{"formula": "stepped silicon (001)-(2×1) surface, nonrebonded SB edge structure, all other surface sites capped by H", "case": "reaction SiH4(g) → SiH3* + H* (dissociative adsorption) at two neighbouring atoms of a step's edge (bare Si and bare Si), lateral cell area of 4.73 nm²", "xc": "RPBE//r2SCAN+rVV10", "remark": "r2SCAN+rVV10 missed its lab check on barriers; a spin crossing wasn't calculated", "transition-state energy relative to the adsorbed state [eV]": 0.22, "transition-state energy relative to the separated reactants [eV]": 0.39, "activation energy for the back reaction [eV]": 2.09, "maximum uphill energy along the reaction pathway, from any state to any later one [eV]": 0.39}
{"formula": "methylated amorphous SiO2 (a model of SiOCH), with 2.8 Si-CH3 and 1.4 OH per nm²", "case": "reaction O-H* + RuCpEt(CO)2 → O-RuEt(CO)2* + CpH (RuCpEt(CO)2 = dicarbonyl(cyclopentadienyl)(ethyl)ruthenium), 1.45 nm² cell", "xc": "HSE06-D3(BJ)//r2SCAN+rVV10", "remark": "r2SCAN+rVV10 missed its lab check on barriers; one patch of a glass that a learned potential made; the slab may have a lower form", "ΔE‡ (from the adsorbed state) [eV]": 1.37, "transition-state energy relative to the separated reactants [eV]": 0.53}